Compound; Symmetry; Method; ΔEf [eV per atom]
Al6CeNi3; #191; r2SCAN meta-GGA; -0.46
AsCoMn; #216; r2SCAN meta-GGA; -0.25